Simulation summary

Rb<sub>5</sub>AsS<sub>4</sub>F<sub>2</sub> [No. 38] / r2SCAN+rVV10 shifted to the HSE06 gap / photon energy hν at the 1 per micron onset of direct absorption: 3.59 eV / calculated absorption onset relative to the band gap: 0.39 eV / photon energy hν at the 10 per micron onset of direct absorption: 4.25 eV / direct optical absorption coefficient α at λ = 589 nm: 0.00 per μm / ideal solar conversion efficiency of a 0.5 micron thick PV cell without phonon-assisted absorption: 1.0 %
VCeKS<sub>4</sub> [No. 11] / r2SCAN+rVV10 / heat of formation: -1.64 eV/atom
K3AuH2 [P21/m] / r2SCAN with spin–orbit coupling / band gap E<sub>g</sub> including spin-orbit coupling (r2SCAN): 2.65 eV
Na<sub>2</sub>SnS<sub>3</sub>·7H<sub>2</sub>O [No. 2], Mössbauer hyperfine parameters of 119Sn / r2SCAN+rVV10 / chemical isomer shift of tin relative to SnO<sub>2</sub> or CaSnO<sub>3</sub>: 1.31 mm/s / quadrupolar splitting for Sn: 1.23 mm/s / electric field gradient V<sub>zz</sub> at Sn: -13.4 ×10²¹ V/m² / asymmetry parameter η of the Sn EFG tensor: 0.82
SnAlLa<sub>4</sub>O [No. 63] / DFT-r2SCAN / Sn 5s PDOS per atom integrated over occupied states: 1.4 / mean energy of the filled tin 5s states measured from the Fermi level: -7.01 eV / Sn 5p PDOS per atom integrated over occupied states: 3.1 / mean energy of the filled tin 5p states measured from the Fermi level: -1.62 eV / O 2p PDOS per atom integrated over occupied states: 4.7 / mean energy of the filled oxygen 2p states measured from the Fermi level: -5.28 eV
Sc2CoSi3 [Cm] / DFT-r2SCAN / partial DOS of Sc 3d states at E<sub>F</sub> per eV and Sc atom: 0.74 / partial DOS of Co 3d states at E<sub>F</sub> per eV and Co atom: 0.79 / partial DOS of Si 3p states at E<sub>F</sub> per eV and Si atom: 0.22
Y<sub>2</sub>VO<sub>8</sub>As [No. 119] / GW (G₀W₀@r2SCAN) / calculated E<sub>gap</sub>: 6.01 eV
PuNaFr<sub>2</sub>I<sub>6</sub> [No. 225] / r2SCAN+rVV10 / volume per atom: 46.0 Å^3/atom
RhSr<sub>2</sub>As [No. 38] / r2SCAN+rVV10 / volume-normalized absorption cross section of a small nanosphere in water (400–700 nm): 20 μm²/μm³ / volume-normalized absorption cross section of a small nanosphere in water (700–1350 nm): 3.2 μm²/μm³
Al<sub>13</sub>Co<sub>4</sub> [No. 12] / DFT-r2SCAN / imaginary part of the interband dielectric function at 0.5 eV: 36 / imaginary part of the interband dielectric function at 0.75 eV: 21 / imaginary part of the interband dielectric function at 1 eV: 17 / imaginary part of the interband dielectric function at 1.25 eV: 21 / imaginary part of the interband dielectric function at 1.5 eV: 22 / imaginary part of the interband dielectric function at 2 eV: 22
Ag<sub>2</sub>YCa<sub>2</sub> [No. 127] / DFT-r2SCAN / imaginary part of the interband dielectric function at 3 eV: 3.6 / imaginary part of the interband dielectric function at 5 eV: 3.2
BaV<sub>2</sub>O<sub>4</sub>(SeO<sub>3</sub>)<sub>2</sub>·H<sub>2</sub>O [No. 14] / DFT-r2SCAN / Se 4p PDOS per atom integrated over occupied states: 2.1 / occupied Se 4p band center relative to the valence band maximum: -4.55 eV / O 2p PDOS per atom integrated over occupied states: 4.8 / occupied O 2p band center relative to the valence band maximum: -2.51 eV